| Formula | Symmetry | Case | Method | Remark | Result |
|---|---|---|---|---|---|
| TaPd₅Al | P4/mmm, no. 123 | vanadium on the Ta site, 1/4 substitution | r2SCAN | - | lattice constant a 3.980 Å; lattice constant c 6.856 Å; mean distance from the doped site to its 12 nearest neighbours 2.781 Å; change in volume per atom -0.418 % |
| lithium zinc germanate (Li₂ZnGeO₄) | Pmn2₁, no. 31 | neutral Ge-site vacancy (V_Ge), supercell size: 32 atoms, reference: pure elements | r2SCAN | - | formation energy 11.38 eV |
| Cs2KRbMg2Cd2Sb4 | Fmm2 | - | SCAN | - | formation energy -0.57 eV per atom |
| CuMo₁₅N₁₆ | P3m1, no. 156 | - | HSE06 | - | density of states within about 0.4 eV of the Fermi level 0.300 states/eV per atom |
| Ti₆Ta₂Mo | P3̄, no. 147 | (112̄0) face, 15.7-Å-thick slab | r²SCAN+SOC | - | density of states within about 0.2 eV of the Fermi level 1.088 states/eV per atom |
| MnCr₂SnO₆ | R3, no. 146 | Bi on the Mn site (Bi_Mn), 1/4 substitution | r²SCAN+rVV10 | - | net spin moment of the cell 9.939 μB; largest spin moment on one atom 4.272 μB |
| InGa3Al3P7 | R3m | neutral Ga vacancy (site 2 of 3), 42-atom cell | TASK | doubtful | net spin moment of the cell 1 μB |
| MgYPd₂ | P4/mmm, no. 123 | neutral Mg-site vacancy (V_Mg), supercell size: 32 atoms, reference: pure elements | HSE06 | doubtful: it includes the strain energy of another functional's geometry | formation energy 2.03 eV |
| Y₃Sc₂InN₆ | C2, no. 5 | Ca on the Y site (Ca_Y) (site 1 of 3), 1/9 substitution | BEEF-vdW | - | substitution energy 2.44 eV |
| Cr2As | P4/nmm | - | PBEsol+DMFT | - | largest lasting moment of a d shell in the paramagnet 3.614 μB; largest instantaneous moment of a d shell 3.848 μB |
| Cu2GeSTe2 | Imm2 | - | PBEsol | - | lowest optical phonon at the zone centre (negative if imaginary) 50.64 cm⁻¹ |
| GaAlPSb | P-4m2 | neutral P-on-Ga antisite, 32-atom cell | r2SCAN | - | mean outward shift of the defect site's first shell of neighbours 0.036 Å; largest shift of a host atom 0.107 Å |